DFT results

One H2 molecule in WO<sub>3</sub> in the amorphous state was studied in r2SCAN+rVV10 (remark: not checked against measurements; a learned potential made the glass; its cells are open ones, with large voids; in some cells a structure isn't fully relaxed), where its E(host + gas) − E(host) − E(free gas) at the most stable site (median of 3 cells) equals -0.13 eV and its dissolution energy at the most favorable site including zero-point energy (referenced to the free gas, negative for binding, median across 3 cells) equals -0.06 eV.
One He atom in amorphous CaMgSi2O6 was studied in r2SCAN+rVV10 (remark: not checked against measurements; a learned potential made the glass), where its E(host + gas) − E(host) − E(free gas) at the most stable site (median of 5 cells) equals 0.04 eV and its dissolution energy at the most favorable site including zero-point energy (referenced to the free gas, negative for binding, median across 5 cells) equals 0.08 eV.